Calculated properties

| Formula | Space group | Method | Calculated electronic band gap [eV] |
|---|---|---|---|
| ordered BaTe0.5S2.5 | Cmm2, #35 | PBEsol0 | 2.5 |